MnCo3 (space group Fm-3m, #225), temperature: 300 by self-consistent phonons (a learned potential corrected by PBEsol, on DFT's structure as the potential relaxed it when warm) → minimum static SCPH frequency in the superlattice at 300 K with a PBEsol-corrected potential 67 1/cm, static-limit frequency of the softest cell-doubling zone-boundary mode at 300 K from SCPH with a PBEsol-corrected interatomic potential 123 1/cm, static frequency of the lowest zone-center optical phonon at 300 K (SCPH, PBEsol-corrected potential) 210 1/cm, SCPH anharmonicity parameter σ for quantum nuclei at 300 K with a PBEsol-corrected interatomic potential 0.17, average atomic volume at 300 K calculated within SCPH on a PBEsol-corrected potential 11.11 Å³ per atom, lattice vibrational contribution to the free energy at 300 K within SCPH on a PBEsol-corrected potential -1.9 meV/atom